Simulation summary

r2SCAN gives tetragonal manganese cadmium antimonide (Mn5CdSb3) (P4/nmm, tetragonal) a Wulff-averaged surface energy of 0.61 J/m^2, an area fraction of the dominant facet family in the Wulff shape of 43 %, a flatness of the equilibrium crystal habit of 1.6, an elongation of the equilibrium crystal habit of 1, a degree of sphericity of the equilibrium crystal habit of 0.87 and an E_form (5 nm NP) of -0.029 eV atom⁻¹.